First-principles data

We ran r²SCAN+rVV10 on C15H17Br2FeN2O3 in P-1 and found that its calculated band gap is 1.57 eV.